Computed values

HSE06@PBE run on monoclinic HfO2 in P21/c, -2% uniaxial strain along [010] finished: calculated Eg = 5.9 eV [observed: unstrained HfO2 (monoclinic, P21/c): band gap 5.7 eV]